{"formula": "La₂Rh₂Pd", "sg": "P4/mbm", "case": "(101) surface plane, 5.1 Å film", "xc": "r2SCAN+SOC", "work function [eV]": 2.77}